Computed values

low-density amorphous structure of InGaZnO4 at 5.53 grams per cubic centimetre, Ga atom (bonded to 4 O; 3.99 Å from the defect) at interstitial H (charge -1; as a hydroxyl; nearest metals Zn at 2.4 Å, Ga at 2.5 Å, In at 2.5 Å, In at 2.8 Å and Ga at 3.2 Å)
functional: r²SCAN
remark: not checked against measurements; a learned potential made the glass; metals trap two of the electrons, and in HSE06 such forms are almost never as stable as charge +1; includes a lasting rearrangement of the glass; without the cell's charged background, about 0.2 eV higher per unit of positive charge; with the core hole its sign may differ
initial-state Ga 1s binding-energy shift (relative to its element's mean in the defect-free film): -0.17 eV
initial-state Ga 1s binding-energy shift (relative to the same atom without the defect): -0.34 eV